DFT results

compound	symmetry	case	expt.	functional	remark	result
NiGe2P3	Cm	-	-	PBEsol	-	spectral reflectance at 589 nm 41.72 %; refractive index n (λ = 589 nm) 3.714; extinction coefficient k at 589 nm 1.808; refractive index n (λ = 193 nm) 1.283; extinction coefficient k at 193 nm 2.480
PtNi3SiGe	P-6m2	on the lattice of CoNi3SiGe	-	PBEsol	-	spectral reflectance at 589 nm 48.86 %; refractive index n (λ = 589 nm) 2.430; extinction coefficient k at 589 nm 2.691; refractive index n (λ = 193 nm) 2.042; extinction coefficient k at 193 nm 1.885
Ti2NbMn3	P4/mmm	-0.75% uniaxial strain along [001]	-	r²SCAN	-	spectral reflectance at 589 nm 56.96 %; refractive index n (λ = 589 nm) 5.075; extinction coefficient k at 589 nm 3.203; refractive index n (λ = 193 nm) 0.742; extinction coefficient k at 193 nm 2.678
Pb3Au2Zn2P4	P-3m1	-	-	r²SCAN	-	spectral reflectance at 589 nm 53.30 %; refractive index n (λ = 589 nm) 4.430; extinction coefficient k at 589 nm 2.908; refractive index n (λ = 193 nm) 1.092; extinction coefficient k at 193 nm 2.062
Hf2C	Pnma	-	-	r²SCAN	-	spectral reflectance at 589 nm 38.94 %; refractive index n (λ = 589 nm) 2.471; extinction coefficient k at 589 nm 2.034; refractive index n (λ = 193 nm) 2.034; extinction coefficient k at 193 nm 1.631
Y2Pt4ZnGa3	P-4m2	-	-	mBEEF	-	spectral reflectance at 589 nm 62.48 %; refractive index n (λ = 589 nm) 1.851; extinction coefficient k at 589 nm 3.407; refractive index n (λ = 193 nm) 1.449; extinction coefficient k at 193 nm 1.799
Hg3S2Se	P-4m2	-	-	PBEsol	-	spectral reflectance at 589 nm 32.32 %; refractive index n (λ = 589 nm) 3.270; refractive index n (λ = 193 nm) 2.205; extinction coefficient k at 193 nm 1.407
Rb2Ga2PbSn	P4mm	-	-	r²SCAN	doubtful	spectral reflectance at 589 nm 31.20 %; extinction coefficient k at 589 nm 1.398
ScAl2B6	P6/mmm	-	-	PBEsol	-	spectral reflectance at 589 nm 43.46 %; refractive index n (λ = 589 nm) 3.062; extinction coefficient k at 589 nm 2.272; refractive index n (λ = 193 nm) 2.175; extinction coefficient k at 193 nm 2.719
rhombohedral P	-	-	P (white, cubic, I-43m): refractive index 2.1463	rev-vdW-DF2	-	spectral reflectance at 589 nm 60.77 %; refractive index n (λ = 589 nm) 4.545; extinction coefficient k at 589 nm 3.950; refractive index n (λ = 193 nm) 1.024; extinction coefficient k at 193 nm 3.048
YPd5Se	P4/mmm	-	-	PBEsol	-	spectral reflectance at 589 nm 54.67 %; refractive index n (λ = 589 nm) 3.189; extinction coefficient k at 589 nm 3.254; refractive index n (λ = 193 nm) 1.403; extinction coefficient k at 193 nm 1.669
Hg5Sn2S7	C2/m	at 2 GPa	-	SCAN	-	spectral reflectance at 589 nm 31.66 %; refractive index n (λ = 589 nm) 2.607; extinction coefficient k at 589 nm 1.499; refractive index n (λ = 193 nm) 1.174; extinction coefficient k at 193 nm 1.630